Relaxed structures from a DFT study of these cases:
- a 2-atom Re cluster on Rh(111)
- a single Re adatom on Rh(111)
- a 3-atom Re cluster on Rh(111)
- a 4-atom Re cluster on Rh(111)
- a 5-atom Re cluster on Rh(111)
- a 6-atom Re cluster on Rh(111)

They can include metastable forms and reference structures, such as a clean host or a free molecule. Learned potentials proposed many of the starting structures, and made any amorphous part.

A slab (ReRh64), relaxed in PBEsol with the first 32 atoms held:
65
Lattice="10.692 0 0 5.346 9.2596 0 0 0 25.047" pbc="T T F"
Rh 1.336 0.772 1.996
Rh 4.01 0.772 1.996
Rh 6.682 0.772 1.996
Rh 9.356 0.772 1.996
Rh 2.673 3.087 1.996
Rh 5.346 3.087 1.996
Rh 8.019 3.087 1.996
Rh 10.692 3.087 1.996
Rh 4.01 5.401 1.996
Rh 6.682 5.401 1.996
Rh 9.356 5.401 1.996
Rh 12.028 5.401 1.996
Rh 5.346 7.716 1.996
Rh 8.019 7.716 1.996
Rh 10.692 7.716 1.996
Rh 13.365 7.716 1.996
Rh 2.673 1.543 4.178
Rh 5.346 1.543 4.178
Rh 8.019 1.543 4.178
Rh 10.692 1.543 4.178
Rh 4.01 3.858 4.178
Rh 6.682 3.858 4.178
Rh 9.356 3.858 4.178
Rh 12.028 3.858 4.178
Rh 5.346 6.173 4.178
Rh 8.019 6.173 4.178
Rh 10.692 6.173 4.178
Rh 13.365 6.173 4.178
Rh 6.682 8.488 4.178
Rh 9.356 8.488 4.178
Rh 12.028 8.488 4.178
Rh 14.702 8.488 4.178
Rh 2.673 0 6.321
Rh 10.693 0.005 6.319
Rh 4.004 2.319 6.324
Rh 6.691 2.319 6.324
Rh 9.356 2.325 6.327
Rh 12.03 2.325 6.325
Rh 5.346 4.633 6.321
Rh 8.028 4.625 6.327
Rh 13.358 4.624 6.326
Rh 6.687 6.943 6.318
Rh 9.365 6.941 6.325
Rh 12.02 6.941 6.326
Rh 14.698 6.942 6.318
Rh 10.693 9.253 6.324
Rh 13.368 9.258 6.321
Rh 10.693 4.63 6.355
Rh 1.348 0.749 8.477
Rh 9.346 0.75 8.477
Rh 4.013 0.773 8.469
Rh 6.684 0.773 8.469
Rh 2.701 3.071 8.489
Rh 5.348 3.086 8.469
Rh 7.997 3.073 8.489
Rh 4.033 5.403 8.477
Rh 6.659 5.404 8.477
Rh 5.347 7.716 8.461
Rh 8.005 7.738 8.477
Rh 10.692 7.749 8.489
Rh 13.379 7.736 8.477
Rh 10.695 2.929 8.57
Rh 9.221 5.482 8.57
Rh 12.161 5.478 8.569
Re 10.689 4.628 10.093

A slab (ReRh64, net moment 2.3 μB), relaxed in r2SCAN+rVV10 with the first 32 atoms held:
65
Lattice="10.7147 0 0 5.3573 9.2792 0 0 0 25.1" pbc="T T F"
Rh 1.339 0.774 2
Rh 4.019 0.774 2
Rh 6.696 0.774 2
Rh 9.376 0.774 2
Rh 2.679 3.093 2
Rh 5.357 3.093 2
Rh 8.036 3.093 2
Rh 10.715 3.093 2
Rh 4.019 5.412 2
Rh 6.696 5.412 2
Rh 9.376 5.412 2
Rh 12.054 5.412 2
Rh 5.357 7.732 2
Rh 8.036 7.732 2
Rh 10.715 7.732 2
Rh 13.393 7.732 2
Rh 2.679 1.546 4.187
Rh 5.357 1.546 4.187
Rh 8.036 1.546 4.187
Rh 10.715 1.546 4.187
Rh 4.019 3.866 4.187
Rh 6.696 3.866 4.187
Rh 9.376 3.866 4.187
Rh 12.054 3.866 4.187
Rh 5.357 6.186 4.187
Rh 8.036 6.186 4.187
Rh 10.715 6.186 4.187
Rh 13.393 6.186 4.187
Rh 6.696 8.506 4.187
Rh 9.376 8.506 4.187
Rh 12.054 8.506 4.187
Rh 14.733 8.506 4.187
Rh 10.714 0.005 6.336
Rh 4.012 2.323 6.342
Rh 6.702 2.323 6.342
Rh 9.373 2.329 6.34
Rh 12.056 2.329 6.34
Rh 5.357 4.642 6.342
Rh 8.043 4.633 6.34
Rh 13.386 4.633 6.34
Rh 6.701 6.957 6.336
Rh 9.384 6.956 6.34
Rh 12.045 6.956 6.34
Rh 14.728 6.957 6.336
Rh 8.033 9.277 6.342
Rh 10.714 9.272 6.342
Rh 13.395 9.278 6.342
Rh 10.714 4.639 6.366
Rh 1.351 0.75 8.506
Rh 4.018 0.773 8.499
Rh 6.696 0.773 8.499
Rh 9.363 0.75 8.506
Rh 2.704 3.078 8.51
Rh 5.357 3.092 8.499
Rh 8.01 3.078 8.51
Rh 4.043 5.414 8.506
Rh 6.671 5.414 8.506
Rh 5.357 7.732 8.493
Rh 8.022 7.754 8.506
Rh 10.714 7.762 8.51
Rh 13.407 7.753 8.506
Rh 10.714 2.936 8.594
Rh 9.239 5.491 8.594
Rh 12.19 5.491 8.595
Re 10.714 4.639 10.113

A slab (ReRh64), relaxed in RPBE with the first 32 atoms held:
65
Lattice="10.9002 0 0 5.4501 9.4399 0 0 0 25.5347" pbc="T T F"
Rh 1.362 0.787 2.035
Rh 4.088 0.787 2.035
Rh 6.812 0.787 2.035
Rh 9.538 0.787 2.035
Rh 2.725 3.147 2.035
Rh 5.45 3.147 2.035
Rh 8.175 3.147 2.035
Rh 10.9 3.147 2.035
Rh 4.088 5.506 2.035
Rh 6.812 5.506 2.035
Rh 9.538 5.506 2.035
Rh 12.262 5.506 2.035
Rh 5.45 7.866 2.035
Rh 8.175 7.866 2.035
Rh 10.9 7.866 2.035
Rh 13.625 7.866 2.035
Rh 2.725 1.573 4.259
Rh 5.45 1.573 4.259
Rh 8.175 1.573 4.259
Rh 10.9 1.573 4.259
Rh 4.088 3.933 4.259
Rh 6.812 3.933 4.259
Rh 9.538 3.933 4.259
Rh 12.262 3.933 4.259
Rh 5.45 6.293 4.259
Rh 8.175 6.293 4.259
Rh 10.9 6.293 4.259
Rh 13.625 6.293 4.259
Rh 6.812 8.653 4.259
Rh 9.538 8.653 4.259
Rh 12.262 8.653 4.259
Rh 14.988 8.653 4.259
Rh 10.9 0.006 6.436
Rh 4.081 2.364 6.441
Rh 6.819 2.364 6.441
Rh 9.537 2.37 6.443
Rh 12.263 2.37 6.443
Rh 5.45 4.722 6.44
Rh 8.184 4.714 6.443
Rh 13.616 4.714 6.443
Rh 6.818 7.077 6.436
Rh 9.547 7.075 6.443
Rh 12.254 7.075 6.443
Rh 14.983 7.077 6.436
Rh 8.173 9.438 6.439
Rh 10.9 9.432 6.441
Rh 13.628 9.438 6.44
Rh 10.9 4.72 6.472
Rh 1.373 0.764 8.639
Rh 4.088 0.787 8.629
Rh 6.812 0.787 8.629
Rh 9.528 0.764 8.639
Rh 2.755 3.129 8.647
Rh 5.45 3.146 8.629
Rh 8.145 3.129 8.647
Rh 4.112 5.509 8.639
Rh 6.788 5.509 8.639
Rh 5.45 7.866 8.621
Rh 8.161 7.886 8.639
Rh 10.9 7.901 8.647
Rh 13.64 7.886 8.639
Rh 10.9 2.987 8.75
Rh 9.4 5.586 8.75
Rh 12.401 5.586 8.75
Re 10.9 4.72 10.276

A slab (Re2Rh64), relaxed in PBEsol with the first 32 atoms held:
66
Lattice="10.692 0 0 5.346 9.2596 0 0 0 25.047" pbc="T T F"
Rh 1.336 0.772 1.996
Rh 4.01 0.772 1.996
Rh 6.682 0.772 1.996
Rh 9.356 0.772 1.996
Rh 2.673 3.087 1.996
Rh 5.346 3.087 1.996
Rh 8.019 3.087 1.996
Rh 10.692 3.087 1.996
Rh 4.01 5.401 1.996
Rh 6.682 5.401 1.996
Rh 9.356 5.401 1.996
Rh 12.028 5.401 1.996
Rh 5.346 7.716 1.996
Rh 8.019 7.716 1.996
Rh 10.692 7.716 1.996
Rh 13.365 7.716 1.996
Rh 2.673 1.543 4.178
Rh 5.346 1.543 4.178
Rh 8.019 1.543 4.178
Rh 10.692 1.543 4.178
Rh 4.01 3.858 4.178
Rh 6.682 3.858 4.178
Rh 9.356 3.858 4.178
Rh 12.028 3.858 4.178
Rh 5.346 6.173 4.178
Rh 8.019 6.173 4.178
Rh 10.692 6.173 4.178
Rh 13.365 6.173 4.178
Rh 6.682 8.488 4.178
Rh 9.356 8.488 4.178
Rh 12.028 8.488 4.178
Rh 14.702 8.488 4.178
Rh 0.006 0.009 6.326
Rh 2.666 0.008 6.341
Rh 1.341 2.324 6.327
Rh 3.998 2.316 6.334
Rh 6.681 2.319 6.321
Rh 9.358 2.316 6.317
Rh 5.346 4.63 6.322
Rh 8.029 4.63 6.326
Rh 10.702 4.629 6.327
Rh 13.359 4.626 6.324
Rh 4.01 6.944 6.322
Rh 6.686 6.947 6.319
Rh 9.36 6.935 6.341
Rh 12.024 6.934 6.334
Rh 10.684 9.255 6.325
Rh 13.368 9.256 6.321
Rh 9.326 0.749 8.475
Rh 4.024 0.756 8.488
Rh 6.673 0.766 8.467
Rh 10.588 3.027 8.47
Rh 5.362 3.084 8.477
Rh 7.985 3.072 8.474
Rh 4.062 5.432 8.475
Rh 6.694 5.404 8.471
Rh 5.354 7.725 8.472
Rh 8.017 7.715 8.482
Rh 10.686 7.736 8.488
Rh 13.371 7.731 8.477
Rh 1.334 0.722 8.558
Rh 2.781 3.146 8.584
Rh 9.312 5.423 8.559
Rh 12.134 5.465 8.583
Re 12.093 2.571 10.353
Re 10.946 4.558 10.353

A slab (Re2Rh64, net moment 2 μB), relaxed in r2SCAN+rVV10 with the first 32 atoms held:
66
Lattice="10.7147 0 0 5.3573 9.2792 0 0 0 25.1" pbc="T T F"
Rh 1.339 0.774 2
Rh 4.019 0.774 2
Rh 6.696 0.774 2
Rh 9.376 0.774 2
Rh 2.679 3.093 2
Rh 5.357 3.093 2
Rh 8.036 3.093 2
Rh 10.715 3.093 2
Rh 4.019 5.412 2
Rh 6.696 5.412 2
Rh 9.376 5.412 2
Rh 12.054 5.412 2
Rh 5.357 7.732 2
Rh 8.036 7.732 2
Rh 10.715 7.732 2
Rh 13.393 7.732 2
Rh 2.679 1.546 4.187
Rh 5.357 1.546 4.187
Rh 8.036 1.546 4.187
Rh 10.715 1.546 4.187
Rh 4.019 3.866 4.187
Rh 6.696 3.866 4.187
Rh 9.376 3.866 4.187
Rh 12.054 3.866 4.187
Rh 5.357 6.186 4.187
Rh 8.036 6.186 4.187
Rh 10.715 6.186 4.187
Rh 13.393 6.186 4.187
Rh 6.696 8.506 4.187
Rh 9.376 8.506 4.187
Rh 12.054 8.506 4.187
Rh 14.733 8.506 4.187
Rh 10.718 0.008 6.341
Rh 1.343 2.327 6.339
Rh 4.006 2.319 6.349
Rh 6.694 2.323 6.341
Rh 9.375 2.32 6.331
Rh 5.355 4.639 6.342
Rh 8.044 4.638 6.34
Rh 10.723 4.639 6.339
Rh 13.384 4.634 6.337
Rh 12.047 6.95 6.349
Rh 4.016 6.957 6.342
Rh 6.7 6.961 6.338
Rh 10.705 9.274 6.345
Rh 13.395 9.275 6.341
Rh 2.671 0.008 6.358
Rh 9.379 6.949 6.358
Rh 4.029 0.758 8.514
Rh 6.686 0.767 8.499
Rh 9.346 0.751 8.5
Rh 10.613 3.034 8.482
Rh 5.372 3.089 8.507
Rh 8.002 3.078 8.5
Rh 4.067 5.441 8.505
Rh 6.706 5.413 8.501
Rh 5.362 7.74 8.501
Rh 8.034 7.731 8.51
Rh 10.707 7.749 8.514
Rh 13.397 7.747 8.507
Rh 1.335 0.718 8.588
Rh 2.784 3.152 8.608
Rh 9.325 5.436 8.588
Rh 12.158 5.474 8.608
Re 12.115 2.582 10.372
Re 10.973 4.561 10.371

A slab (Re2Rh64), relaxed in RPBE with the first 32 atoms held:
66
Lattice="10.9002 0 0 5.4501 9.4399 0 0 0 25.5347" pbc="T T F"
Rh 1.362 0.787 2.035
Rh 4.088 0.787 2.035
Rh 6.812 0.787 2.035
Rh 9.538 0.787 2.035
Rh 2.725 3.147 2.035
Rh 5.45 3.147 2.035
Rh 8.175 3.147 2.035
Rh 10.9 3.147 2.035
Rh 4.088 5.506 2.035
Rh 6.812 5.506 2.035
Rh 9.538 5.506 2.035
Rh 12.262 5.506 2.035
Rh 5.45 7.866 2.035
Rh 8.175 7.866 2.035
Rh 10.9 7.866 2.035
Rh 13.625 7.866 2.035
Rh 2.725 1.573 4.259
Rh 5.45 1.573 4.259
Rh 8.175 1.573 4.259
Rh 10.9 1.573 4.259
Rh 4.088 3.933 4.259
Rh 6.812 3.933 4.259
Rh 9.538 3.933 4.259
Rh 12.262 3.933 4.259
Rh 5.45 6.293 4.259
Rh 8.175 6.293 4.259
Rh 10.9 6.293 4.259
Rh 13.625 6.293 4.259
Rh 6.812 8.653 4.259
Rh 9.538 8.653 4.259
Rh 12.262 8.653 4.259
Rh 14.988 8.653 4.259
Rh 0.004 0.009 6.443
Rh 6.81 2.363 6.438
Rh 9.541 2.362 6.435
Rh 12.266 2.369 6.445
Rh 5.448 4.719 6.44
Rh 8.185 4.719 6.443
Rh 10.909 4.718 6.445
Rh 13.615 4.714 6.442
Rh 4.086 7.078 6.44
Rh 6.816 7.082 6.437
Rh 10.89 9.434 6.442
Rh 13.627 9.435 6.438
Rh 2.716 0.009 6.459
Rh 4.072 2.362 6.453
Rh 9.541 7.067 6.459
Rh 12.257 7.066 6.453
Rh 4.1 0.77 8.647
Rh 6.8 0.779 8.626
Rh 9.503 0.762 8.633
Rh 5.464 3.143 8.638
Rh 8.137 3.129 8.633
Rh 10.791 3.083 8.635
Rh 4.142 5.538 8.637
Rh 6.824 5.508 8.632
Rh 5.457 7.875 8.632
Rh 8.172 7.864 8.642
Rh 10.892 7.886 8.647
Rh 13.63 7.88 8.638
Rh 1.356 0.736 8.733
Rh 9.491 5.526 8.733
Rh 2.835 3.208 8.76
Rh 12.371 5.571 8.76
Re 12.324 2.636 10.543
Re 11.17 4.635 10.543

A slab (Re3Rh64), relaxed in PBEsol with the first 32 atoms held:
67
Lattice="10.692 0 0 5.346 9.2596 0 0 0 25.047" pbc="T T F"
Rh 1.336 0.772 1.996
Rh 4.01 0.772 1.996
Rh 6.682 0.772 1.996
Rh 9.356 0.772 1.996
Rh 2.673 3.087 1.996
Rh 5.346 3.087 1.996
Rh 8.019 3.087 1.996
Rh 10.692 3.087 1.996
Rh 4.01 5.401 1.996
Rh 6.682 5.401 1.996
Rh 9.356 5.401 1.996
Rh 12.028 5.401 1.996
Rh 5.346 7.716 1.996
Rh 8.019 7.716 1.996
Rh 10.692 7.716 1.996
Rh 13.365 7.716 1.996
Rh 2.673 1.543 4.178
Rh 5.346 1.543 4.178
Rh 8.019 1.543 4.178
Rh 10.692 1.543 4.178
Rh 4.01 3.858 4.178
Rh 6.682 3.858 4.178
Rh 9.356 3.858 4.178
Rh 12.028 3.858 4.178
Rh 5.346 6.173 4.178
Rh 8.019 6.173 4.178
Rh 10.692 6.173 4.178
Rh 13.365 6.173 4.178
Rh 6.682 8.488 4.178
Rh 9.356 8.488 4.178
Rh 12.028 8.488 4.178
Rh 14.702 8.488 4.178
Rh 0.005 0.007 6.335
Rh 2.671 0.006 6.334
Rh 3.997 2.323 6.336
Rh 6.684 2.324 6.322
Rh 9.369 2.323 6.336
Rh 12.03 2.323 6.318
Rh 5.34 4.63 6.334
Rh 8.027 4.63 6.334
Rh 10.7 4.627 6.318
Rh 13.359 4.626 6.318
Rh 4.007 6.939 6.334
Rh 6.684 6.945 6.326
Rh 9.36 6.94 6.335
Rh 12.029 6.93 6.336
Rh 10.687 9.256 6.323
Rh 13.374 9.256 6.322
Rh 4.032 0.753 8.487
Rh 6.685 0.773 8.467
Rh 9.337 0.754 8.487
Rh 2.742 3.048 8.497
Rh 10.627 3.049 8.496
Rh 5.374 3.079 8.486
Rh 7.994 3.079 8.487
Rh 6.684 5.408 8.486
Rh 12.03 5.48 8.497
Rh 5.352 7.714 8.486
Rh 8.015 7.714 8.488
Rh 10.687 7.745 8.487
Rh 13.372 7.745 8.486
Rh 1.338 0.719 8.577
Rh 4.057 5.428 8.578
Rh 9.311 5.429 8.577
Re 12.029 2.469 10.454
Re 10.824 4.555 10.454
Re 13.235 4.555 10.454

A slab (Re3Rh64, net moment 0.1 μB), relaxed in PBEsol with the first 32 atoms held:
67
Lattice="10.692 0 0 5.346 9.2596 0 0 0 25.047" pbc="T T F"
Rh 1.336 0.772 1.996
Rh 4.01 0.772 1.996
Rh 6.682 0.772 1.996
Rh 9.356 0.772 1.996
Rh 2.673 3.087 1.996
Rh 5.346 3.087 1.996
Rh 8.019 3.087 1.996
Rh 10.692 3.087 1.996
Rh 4.01 5.401 1.996
Rh 6.682 5.401 1.996
Rh 9.356 5.401 1.996
Rh 12.028 5.401 1.996
Rh 5.346 7.716 1.996
Rh 8.019 7.716 1.996
Rh 10.692 7.716 1.996
Rh 13.365 7.716 1.996
Rh 2.673 1.543 4.178
Rh 5.346 1.543 4.178
Rh 8.019 1.543 4.178
Rh 10.692 1.543 4.178
Rh 4.01 3.858 4.178
Rh 6.682 3.858 4.178
Rh 9.356 3.858 4.178
Rh 12.028 3.858 4.178
Rh 5.346 6.173 4.178
Rh 8.019 6.173 4.178
Rh 10.692 6.173 4.178
Rh 13.365 6.173 4.178
Rh 6.682 8.488 4.178
Rh 9.356 8.488 4.178
Rh 12.028 8.488 4.178
Rh 14.702 8.488 4.178
Rh 2.675 0.006 6.334
Rh 5.343 0.009 6.326
Rh 1.344 2.309 6.325
Rh 4.006 2.316 6.329
Rh 6.682 2.315 6.321
Rh 9.356 2.318 6.322
Rh 2.689 4.621 6.326
Rh 5.343 4.633 6.329
Rh 8.01 4.628 6.325
Rh 10.693 4.629 6.323
Rh 4.018 6.942 6.325
Rh 6.679 6.94 6.334
Rh 9.353 6.946 6.322
Rh 12.03 6.944 6.323
Rh 5.357 9.254 6.336
Rh 13.363 9.258 6.322
Rh 1.331 0.767 8.495
Rh 6.708 0.756 8.478
Rh 9.362 0.768 8.47
Rh 5.44 3.032 8.461
Rh 2.559 3.147 8.547
Rh 8.046 3.072 8.478
Rh 10.671 3.083 8.476
Rh 9.359 5.401 8.474
Rh 11.983 5.428 8.484
Rh 3.9 5.47 8.547
Rh 5.347 7.724 8.495
Rh 8.022 7.715 8.485
Rh 10.694 7.714 8.474
Rh 13.358 7.737 8.476
Rh 4.012 0.689 8.576
Rh 6.756 5.441 8.576
Re 3.939 2.451 10.355
Re 5.193 4.623 10.355
Re 4.576 3.532 12.274

A slab (Re3Rh64, net moment 2.8 μB), relaxed in r2SCAN+rVV10 with the first 32 atoms held:
67
Lattice="10.7147 0 0 5.3573 9.2792 0 0 0 25.1" pbc="T T F"
Rh 1.339 0.774 2
Rh 4.019 0.774 2
Rh 6.696 0.774 2
Rh 9.376 0.774 2
Rh 2.679 3.093 2
Rh 5.357 3.093 2
Rh 8.036 3.093 2
Rh 10.715 3.093 2
Rh 4.019 5.412 2
Rh 6.696 5.412 2
Rh 9.376 5.412 2
Rh 12.054 5.412 2
Rh 5.357 7.732 2
Rh 8.036 7.732 2
Rh 10.715 7.732 2
Rh 13.393 7.732 2
Rh 2.679 1.546 4.187
Rh 5.357 1.546 4.187
Rh 8.036 1.546 4.187
Rh 10.715 1.546 4.187
Rh 4.019 3.866 4.187
Rh 6.696 3.866 4.187
Rh 9.376 3.866 4.187
Rh 12.054 3.866 4.187
Rh 5.357 6.186 4.187
Rh 8.036 6.186 4.187
Rh 10.715 6.186 4.187
Rh 13.393 6.186 4.187
Rh 6.696 8.506 4.187
Rh 9.376 8.506 4.187
Rh 12.054 8.506 4.187
Rh 14.733 8.506 4.187
Rh 2.677 0.005 6.35
Rh 10.716 0.005 6.35
Rh 6.697 2.327 6.343
Rh 12.054 2.327 6.33
Rh 5.351 4.638 6.35
Rh 8.042 4.638 6.349
Rh 10.721 4.636 6.33
Rh 13.387 4.636 6.329
Rh 6.696 6.959 6.344
Rh 9.379 6.955 6.35
Rh 14.728 6.955 6.35
Rh 10.708 9.275 6.343
Rh 13.4 9.275 6.343
Rh 4.006 2.327 6.352
Rh 9.388 2.327 6.352
Rh 12.054 6.945 6.352
Rh 4.037 0.755 8.513
Rh 6.696 0.773 8.502
Rh 9.356 0.755 8.513
Rh 2.745 3.054 8.516
Rh 5.382 3.086 8.513
Rh 8.011 3.086 8.513
Rh 10.648 3.054 8.515
Rh 6.696 5.417 8.515
Rh 12.054 5.49 8.516
Rh 5.361 7.73 8.515
Rh 8.032 7.73 8.515
Rh 10.708 7.758 8.513
Rh 13.399 7.758 8.513
Rh 1.339 0.715 8.608
Rh 4.068 5.441 8.608
Rh 9.325 5.441 8.608
Re 12.054 2.473 10.475
Re 10.847 4.562 10.474
Re 13.261 4.563 10.474

A slab (Re3Rh64), relaxed in RPBE with the first 32 atoms held:
67
Lattice="10.9002 0 0 5.4501 9.4399 0 0 0 25.5347" pbc="T T F"
Rh 1.362 0.787 2.035
Rh 4.088 0.787 2.035
Rh 6.812 0.787 2.035
Rh 9.538 0.787 2.035
Rh 2.725 3.147 2.035
Rh 5.45 3.147 2.035
Rh 8.175 3.147 2.035
Rh 10.9 3.147 2.035
Rh 4.088 5.506 2.035
Rh 6.812 5.506 2.035
Rh 9.538 5.506 2.035
Rh 12.262 5.506 2.035
Rh 5.45 7.866 2.035
Rh 8.175 7.866 2.035
Rh 10.9 7.866 2.035
Rh 13.625 7.866 2.035
Rh 2.725 1.573 4.259
Rh 5.45 1.573 4.259
Rh 8.175 1.573 4.259
Rh 10.9 1.573 4.259
Rh 4.088 3.933 4.259
Rh 6.812 3.933 4.259
Rh 9.538 3.933 4.259
Rh 12.262 3.933 4.259
Rh 5.45 6.293 4.259
Rh 8.175 6.293 4.259
Rh 10.9 6.293 4.259
Rh 13.625 6.293 4.259
Rh 6.812 8.653 4.259
Rh 9.538 8.653 4.259
Rh 12.262 8.653 4.259
Rh 14.988 8.653 4.259
Rh 6.812 2.369 6.439
Rh 12.263 2.369 6.437
Rh 10.908 4.715 6.437
Rh 13.617 4.715 6.437
Rh 6.812 7.08 6.444
Rh 10.892 9.435 6.439
Rh 13.633 9.435 6.439
Rh 0.004 0.006 6.453
Rh 2.72 0.006 6.453
Rh 4.071 2.369 6.455
Rh 9.554 2.369 6.455
Rh 5.442 4.72 6.453
Rh 8.183 4.72 6.453
Rh 4.084 7.072 6.453
Rh 9.541 7.072 6.453
Rh 12.263 7.061 6.455
Rh 4.11 0.766 8.645
Rh 6.813 0.786 8.627
Rh 9.515 0.766 8.645
Rh 5.479 3.138 8.645
Rh 8.146 3.138 8.645
Rh 6.812 5.513 8.649
Rh 5.455 7.863 8.649
Rh 8.17 7.863 8.648
Rh 10.893 7.896 8.645
Rh 13.632 7.896 8.645
Rh 2.798 3.104 8.666
Rh 10.827 3.104 8.666
Rh 12.263 5.59 8.666
Rh 1.363 0.733 8.757
Rh 4.133 5.533 8.758
Rh 9.492 5.533 8.757
Re 12.262 2.53 10.647
Re 11.047 4.635 10.646
Re 13.478 4.635 10.647

A slab (Re3Rh64, net moment 2.7 μB), relaxed in r2SCAN+rVV10 with the first 32 atoms held:
67
Lattice="10.7147 0 0 5.3573 9.2792 0 0 0 25.1" pbc="T T F"
Rh 1.339 0.774 2
Rh 4.019 0.774 2
Rh 6.696 0.774 2
Rh 9.376 0.774 2
Rh 2.679 3.093 2
Rh 5.357 3.093 2
Rh 8.036 3.093 2
Rh 10.715 3.093 2
Rh 4.019 5.412 2
Rh 6.696 5.412 2
Rh 9.376 5.412 2
Rh 12.054 5.412 2
Rh 5.357 7.732 2
Rh 8.036 7.732 2
Rh 10.715 7.732 2
Rh 13.393 7.732 2
Rh 2.679 1.546 4.187
Rh 5.357 1.546 4.187
Rh 8.036 1.546 4.187
Rh 10.715 1.546 4.187
Rh 4.019 3.866 4.187
Rh 6.696 3.866 4.187
Rh 9.376 3.866 4.187
Rh 12.054 3.866 4.187
Rh 5.357 6.186 4.187
Rh 8.036 6.186 4.187
Rh 10.715 6.186 4.187
Rh 13.393 6.186 4.187
Rh 6.696 8.506 4.187
Rh 9.376 8.506 4.187
Rh 12.054 8.506 4.187
Rh 14.733 8.506 4.187
Rh 5.355 0.009 6.339
Rh 1.349 2.314 6.341
Rh 4.014 2.321 6.341
Rh 6.698 2.319 6.335
Rh 9.377 2.323 6.341
Rh 2.695 4.63 6.339
Rh 5.354 4.642 6.341
Rh 8.027 4.637 6.339
Rh 10.716 4.639 6.343
Rh 4.027 6.954 6.341
Rh 9.371 6.962 6.34
Rh 12.055 6.958 6.343
Rh 13.391 9.276 6.341
Rh 2.681 0.006 6.352
Rh 6.692 6.954 6.352
Rh 5.369 9.273 6.356
Rh 1.333 0.768 8.521
Rh 6.723 0.756 8.504
Rh 9.381 0.77 8.502
Rh 5.458 3.035 8.476
Rh 8.064 3.079 8.504
Rh 10.687 3.089 8.507
Rh 9.375 5.412 8.504
Rh 11.999 5.444 8.514
Rh 5.358 7.741 8.521
Rh 8.035 7.733 8.515
Rh 10.715 7.733 8.504
Rh 13.383 7.758 8.507
Rh 4.022 0.686 8.61
Rh 2.551 3.162 8.574
Rh 3.894 5.489 8.574
Rh 6.774 5.453 8.61
Re 3.936 2.46 10.344
Re 5.195 4.641 10.344
Re 4.593 3.535 12.297

A slab (Re3Rh64, net moment 0.3 μB), relaxed in RPBE with the first 32 atoms held:
67
Lattice="10.9002 0 0 5.4501 9.4399 0 0 0 25.5347" pbc="T T F"
Rh 1.362 0.787 2.035
Rh 4.088 0.787 2.035
Rh 6.812 0.787 2.035
Rh 9.538 0.787 2.035
Rh 2.725 3.147 2.035
Rh 5.45 3.147 2.035
Rh 8.175 3.147 2.035
Rh 10.9 3.147 2.035
Rh 4.088 5.506 2.035
Rh 6.812 5.506 2.035
Rh 9.538 5.506 2.035
Rh 12.262 5.506 2.035
Rh 5.45 7.866 2.035
Rh 8.175 7.866 2.035
Rh 10.9 7.866 2.035
Rh 13.625 7.866 2.035
Rh 2.725 1.573 4.259
Rh 5.45 1.573 4.259
Rh 8.175 1.573 4.259
Rh 10.9 1.573 4.259
Rh 4.088 3.933 4.259
Rh 6.812 3.933 4.259
Rh 9.538 3.933 4.259
Rh 12.262 3.933 4.259
Rh 5.45 6.293 4.259
Rh 8.175 6.293 4.259
Rh 10.9 6.293 4.259
Rh 13.625 6.293 4.259
Rh 6.812 8.653 4.259
Rh 9.538 8.653 4.259
Rh 12.262 8.653 4.259
Rh 14.988 8.653 4.259
Rh 5.446 0.01 6.443
Rh 1.374 2.356 6.445
Rh 4.085 2.362 6.448
Rh 6.811 2.361 6.437
Rh 9.539 2.363 6.437
Rh 2.742 4.71 6.444
Rh 5.447 4.721 6.448
Rh 8.164 4.719 6.443
Rh 10.901 4.72 6.441
Rh 4.097 7.072 6.445
Rh 9.534 7.082 6.439
Rh 12.264 7.079 6.441
Rh 13.623 9.437 6.437
Rh 2.729 0.007 6.454
Rh 6.808 7.073 6.454
Rh 5.463 9.432 6.452
Rh 6.843 0.768 8.636
Rh 9.545 0.782 8.628
Rh 5.556 3.085 8.627
Rh 8.207 3.13 8.635
Rh 10.873 3.143 8.637
Rh 9.536 5.507 8.636
Rh 12.205 5.54 8.646
Rh 8.177 7.865 8.647
Rh 10.899 7.867 8.636
Rh 13.615 7.892 8.637
Rh 1.353 0.781 8.655
Rh 2.595 3.215 8.724
Rh 3.963 5.585 8.724
Rh 5.451 7.877 8.655
Rh 4.091 0.705 8.76
Rh 6.885 5.545 8.76
Re 4.006 2.517 10.524
Re 5.273 4.712 10.524
Re 4.618 3.627 12.495
